Task: estimate the optB88-vdW//rev-vdW-DF2 result for CH2CCHCCH* on Ir(100) (remark: the same calculation in rev-vdW-DF2 missed its lab check).
Answer: adsorption energy (negative if bound) -5.51 eV and formation energy (against CH4(g) and H2(g)) 3.73 eV

Task: estimate the rev-vdW-DF2 result for TaCl5 on an otherwise clean Ta(110) surface (undissociated, 0.81 molecules/nm²) (remark: the same calculation in r2SCAN+rVV10 missed its lab check; at best metastable, as a reacted form is lower in r2SCAN+rVV10).
Answer: adsorption energy (negative if bound) -4.78 eV

Task: estimate the HSE06-D3//r²SCAN+rVV10 result for SiF4 adsorbed at the bare (10-10) facet of GaN (undissociated, 1.01 molecules/nm²) (remark: not checked against measurements; partly dissociated, with a bond stretched by over 18%).
Answer: adsorption energy (negative if bound) -2.45 eV

Task: estimate the rev-vdW-DF2 result for clean Si-Co-Si trilayer-terminated CoSi2(111) with adsorbed RuO4 (undissociated, 0.91 molecules/nm²) (remark: not checked against measurements; partly dissociated, with a bond stretched by over 18%; at best metastable, as a reacted form is lower in r2SCAN+rVV10; a bond of the surface opens).
Answer: adsorption energy (negative if bound) -5.99 eV

Q: What does optB88-vdW//rev-vdW-DF2 give for CO* on Al-terminated NiAl(100) (remark: the same calculation in rev-vdW-DF2 missed its lab check)?
A: The adsorption energy (negative if bound) is -1.85 eV and the formation energy (against CH4(g), H2O(g) and H2(g)) is 0.78 eV.

Task: estimate the rev-vdW-DF2 result for HfBr4 adsorbed on Hf/N-terminated HfN(100) (remark: this method missed its lab check).
Answer: adsorption energy (negative if bound) -4.48 eV and formation energy (against Hf(s), HBr(g) and H2(g)) -10.00 eV

Q: What does RPBE//rev-vdW-DF2 give for H2O on Al/Rh-terminated RhAl(110) with 3.0 preadsorbed AlCl per nm² (slab area 1.01 × 10⁻¹⁴ cm² per cell) (remark: the same calculation in rev-vdW-DF2 missed its lab check on clean surfaces; the search may have missed a lower arrangement of the layer)?
A: The adsorption energy (negative if bound) is -0.22 eV and the change in adsorption energy from the clean surface (positive if weaker) is -0.05 eV.

Q: What does optB88-vdW//rev-vdW-DF2 give for CH3 adsorbed on Ru/Si-terminated CsCl-type RuSi(110) precovered with 2.1 tmm per nm² (0.97 nm² cell, tmm: trimethylenemethane) (remark: the same calculation in rev-vdW-DF2 missed its lab check on clean surfaces)?
A: The adsorption energy (negative if bound) is -1.89 eV and the change in adsorption energy from the clean surface (positive if weaker) is -0.09 eV.

Q: What does RPBE//rev-vdW-DF2 give for SiH3N(CH3)2 on Si-terminated TaSi2(10-12) with a preadsorbed CH3 density of 7.9 × 10¹⁴ cm⁻² (slab area 1.53 × 10⁻¹⁴ cm² per cell) (remark: the same calculation in rev-vdW-DF2 missed its lab check on clean surfaces; the surface itself rearranges; an adsorbed state may be short-lived; it may split as it lands; the layer has a lower arrangement that the search missed)?
A: The adsorption energy (negative if bound) is 0.18 eV.

Q: What does HSE06-D3//r²SCAN+rVV10 give for SiH2Cl2 on β-Si3N4(0001) with 6.0 H atoms bonded to surface Si and 6.0 NH groups per nm² (undissociated, 0.67 molecules/nm²) (remark: not checked against measurements)?
A: The adsorption energy (negative if bound) is -0.54 eV.

Task: estimate the rev-vdW-DF2 result for Al(N(CH3)2)2(iPr-amd) adsorbed on Al-terminated Ni2Al3(10-11) (iPr-amd: N,N'-diisopropylacetamidinate) (remark: this method missed its lab check).
Answer: adsorption energy (negative if bound) -2.52 eV and formation energy (against Al(s), CH4(g), NH3(g) and H2(g)) 6.26 eV

Q: What does r²SCAN+rVV10//rev-vdW-DF2 give for SiH3Cl on Si-terminated Mo3Si(110) with a preadsorbed CO density of 3.0 × 10¹⁴ cm⁻² (slab area 1.35 × 10⁻¹⁴ cm² per cell) (remark: the same calculation in rev-vdW-DF2 missed its lab check on clean surfaces)?
A: The adsorption energy (negative if bound) is -1.64 eV and the change in adsorption energy from the clean surface (positive if weaker) is 0.05 eV.

Task: estimate the RPBE-D3//r²SCAN+rVV10 result for SiMe3(NMe2) adsorbed on fluorinated bixbyite Y2O3(111), with 9.3 F per nm² (undissociated, 0.52 molecules/nm²) (remark: not checked against measurements; one of several forms of this termination).
Answer: adsorption energy (negative if bound) -0.84 eV

Q: What does rev-vdW-DF2 give for N2H4/Ru(0001) precovered with tmm at a density of 2.0 nm⁻² (1.02 nm² cell, tmm: trimethylenemethane) (remark: this method missed its lab check on clean surfaces)?
A: The adsorption energy (negative if bound) is -1.33 eV and the change in adsorption energy from the clean surface (positive if weaker) is 0.41 eV.

Task: estimate the rev-vdW-DF2 result for atomic I adsorbed on Si-terminated tetragonal MoSi2(112) precovered with 6.5 Br per nm² (1.24 nm² cell) (remark: this method missed its lab check on clean surfaces; the surface itself rearranges; the layer has a lower arrangement that the search missed).
Answer: adsorption energy (negative if bound) -2.26 eV and change in adsorption energy from the clean surface (positive if weaker) 0.45 eV

Q: What does r²SCAN+rVV10 give for W(CO)6 adsorbed on fluorinated β-Ga2O3(010), with 2.9 terminal F and 8.7 bridging F per nm² (coverage 0.73 per nm², intact) (remark: not checked against measurements; the surface is metastable, as it has a lower form)?
A: The adsorption energy (negative if bound) is -1.10 eV.

Task: estimate the r²SCAN+rVV10 result for ZrCp(NMe2)3 adsorbed on bare θ-TaN(0001), ending in Ta (coverage 1.12 per nm², intact) (remark: this method missed its lab check; partly dissociated, with a bond stretched by over 18%; the surface is metastable, as it has a lower form; at best metastable, as a reacted form is lower in r2SCAN+rVV10).
Answer: adsorption energy (negative if bound) -5.47 eV

Task: estimate the r²SCAN+rVV10//rev-vdW-DF2 result for AlCl3 on Al/Ir-terminated IrAl(110) with 2.9 preadsorbed CH2CHCH2 per nm² (slab area 1.02 × 10⁻¹⁴ cm² per cell) (remark: the same calculation in rev-vdW-DF2 missed its lab check on clean surfaces).
Answer: adsorption energy (negative if bound) -2.82 eV and change in adsorption energy from the clean surface (positive if weaker) -0.53 eV

Q: What does r²SCAN+rVV10 in VASP give for ZnEt2 adsorbed on bare α-Al2O3(1-102) (undissociated, 0.82 molecules/nm²) (remark: not checked against measurements)?
A: The adsorption energy (negative if bound) is -1.72 eV.

Task: estimate the ωB97M-V//r²SCAN+rVV10 result for trisilylamine adsorbed on bare bixbyite In2O3(111) (undissociated, 0.56 molecules/nm²) (remark: not checked against measurements; at best metastable, as a reacted form is lower in r2SCAN+rVV10).
Answer: adsorption energy (negative if bound) -1.47 eV

Q: What does RPBE//rev-vdW-DF2 give for NO adsorbed on Mo(110) precovered with 2.3 (EtCp) per nm² (1.75 nm² cell) (remark: the same calculation in rev-vdW-DF2 missed its lab check on clean surfaces)?
A: The adsorption energy (negative if bound) is -2.74 eV.

Q: What does ωB97M-V//r²SCAN+rVV10 give for atomic N adsorbed on fluorinated wurtzite ZnO(0001), with 5.6 bridging F per nm² (coverage 0.92 per nm²) (remark: not checked against measurements; the slab has an unscreened polarization field; a bond of the surface opens)?
A: The adsorption energy (negative if bound) is -1.57 eV and the adsorption energy (against half a free N2 molecule) is 3.44 eV.

Task: estimate the RPBE//rev-vdW-DF2 result for AlH2(acac) on Pt(111) (acac: acetylacetonate) (remark: the same calculation in rev-vdW-DF2 missed its lab check).
Answer: adsorption energy (negative if bound) 1.30 eV and formation energy (against Al(s), CH4(g), H2O(g) and H2(g)) 6.49 eV

Task: estimate the HSE06-D3//r²SCAN+rVV10 result for ZrCl4 adsorption on the pristine 2×1 diamond(100) surface with symmetric dimers (undissociated, 0.99 molecules/nm²) (remark: the same calculation in r2SCAN+rVV10 missed its lab check; partly dissociated, with a bond stretched by over 18%).
Answer: adsorption energy (negative if bound) -1.97 eV